transition-state theory on rev-vdW-DF2//r²SCAN+rVV10 run on bare Ru(0001), reaction [C4H7O]* + MoO2Cl2 → Cl* + [C4H7O]MoO2Cl* at a full inhibitor layer of butanal (bound by butanal → C4H7O* + ½ H2; 3.8 per nm²), 1.57 nm² cell, gas at 10 Pa (remark: not checked against measurements; from a constrained structure, not a true saddle; with estimated vibrations) finished: log10 kr (reverse reaction, kr in s⁻¹) at 400 °C = 11.9
transition-state theory on rev-vdW-DF2//r²SCAN+rVV10 run on Cu (111), bare, reaction Ru(chd)(CO)3 → Ru(chd)(CO)2* + CO* (Ru(chd)(CO)3 = tricarbonyl(1,3-cyclohexadiene)ruthenium) at a full inhibitor layer of aniline (bound by aniline → C6H6N* + ½ H2; 5.4 per nm²), less one molecule per cell,, surface cell area 1.48 nm², p = 10 Pa (remark: not checked against measurements; from a constrained structure, not a true saddle; with estimated vibrations) finished: Arrhenius activation energy of the reaction from the adsorbed state at 250 °C = 2.98 eV, common logarithm of the forward reaction rate coefficient (per second, from the adsorbed state) at 250 °C = -16.2, log10 of the reactive uptake coefficient at 250 °C = -30.9
transition-state theory on ωB97M-V//r²SCAN+rVV10 run on methylated amorphous SiO2 (a model of SiOCH), with 2.8 Si-CH3 and 1.4 OH per nm², carrying the product of O-H* + Mo(PhEt)2 → O-Mo(PhEt)(PhEt·H)*, reaction Mo(PhEt)(PhEt·H)* + H2 → MoH(PhEt)(PhEt·H)* + H* (with that H on an atom that held the fragment), surface cell area 1.45 nm², p = 10 Pa (remark: not checked against measurements; a by-product's leaving isn't counted; a lower path may exist; a product has no bond to the surface, and might desorb; one patch of a glass that a learned potential made; other bonds change too; the precursor's own reaction is doubtful; the product can fall back, so it assumes a further step that takes 1 s; the slab may have a lower form; with estimated vibrations) finished: base-10 logarithm of the per-site net rate in s⁻¹ at 150 °C, assuming no competing reactions = -13.5, base-10 logarithm of the per-site net rate in s⁻¹ at 250 °C, assuming no competing reactions = -10.7, base-10 logarithm of the per-site net rate in s⁻¹ at 350 °C, assuming no competing reactions = -10.6, base-10 logarithm of the per-site net rate in s⁻¹ at 450 °C, assuming no competing reactions = -10.8
optB88-vdW//r²SCAN+rVV10 run on Mo (110), bare, reaction [C4H9S]* + ZnEt2 → Et* + [C4H9S]ZnEt* (ZnEt2 = diethylzinc) at a full inhibitor layer of butanethiol (bound by BuSH → C4H9S* + ½ H2; 5.9 per nm²), less one molecule per cell,, simulation cell cross-section 1.54 nm² (remark: not checked against measurements; from a constrained structure, not a true saddle; the top may be a constrained point on the way into the layer) finished: TS energy relative to separated reactants = -0.05 eV
transition-state theory on optB88-vdW//r²SCAN+rVV10 run on TiN(100) (clean surface), dicobalt hexacarbonyl tert-butylacetylene adsorbed on a full inhibitor layer of butanethiol (bound by BuSH → C4H9S* + ½ H2; 5.6 per nm²), less one molecule per cell,, surface cell area 1.78 nm², p = 10 Pa (remark: not checked against measurements; its electronic state is in doubt; the reference layer relaxed to a lower form; with estimated vibrations) finished: log10 of the equilibrium fractional coverage by the intact molecule at 250 °C, ignoring reactions = -8.2
transition-state theory on r²SCAN+rVV10 run on amorphous Si3N4 film surface with NH2 and NH site densities of 4.3 and 4.3 nm⁻², respectively, reaction N-H* + Co(iPr-amd)2 → N-Co(iPr-amd)* + HiPr-amd (Co(iPr-amd)2 = bis(N,N'-diisopropylacetamidinato)cobalt), surface cell area 2.33 nm², p = 10 Pa (remark: not checked against measurements; its edge-sharing tetrahedra may be unusually reactive; one patch of a glass that a learned potential made; the slab has a lower form) finished: kB T² d ln k_des/dT for the gaseous product at 250 °C = 0.96 eV, log10 of the prefactor of desorption of the gaseous product in s⁻¹ at 250 °C = 19.3, log10 of the rate coefficient for desorption of the gaseous product in s⁻¹ at 250 °C = 10.0
r²SCAN+rVV10 run on bare W(110), H2 adsorbed on a full inhibitor layer of diethyl sulfide (bound by Et2S → C2H5S* + C2H5*; 2.7 per nm²), 1.48 nm² cell (remark: this method missed its lab check on layers' densities and losses; the reference surface relaxed to a lower form) finished: molecular ΔE_ads (negative for binding) = -0.03 eV
transition-state theory on ωB97M-V//r²SCAN+rVV10 run on amorphous HfO2 with 6.7 OH/nm², reaction Hf(NMe2)4 → HfC8H24N4(H)* (in which the surface's O-H bond parts, with what it took from the surface in brackets; Hf(NMe2)4 = tetrakis(dimethylamido)hafnium) at a full inhibitor layer of p-toluidine (bound by toluidine + OH* → C7H8N* + H2O; 4.2 per nm²), less one molecule per cell,, surface cell area 1.19 nm², p = 10 Pa (remark: not checked against measurements; one patch of a glass that a learned potential made; the product can fall back, so it assumes a further step that takes 1 s; with estimated vibrations) finished: base-10 logarithm of the per-site net rate in s⁻¹ at 150 °C, assuming no competing reactions = -10.9, base-10 logarithm of the per-site net rate in s⁻¹ at 250 °C, assuming no competing reactions = -12.8, base-10 logarithm of the per-site net rate in s⁻¹ at 350 °C, assuming no competing reactions = -14.1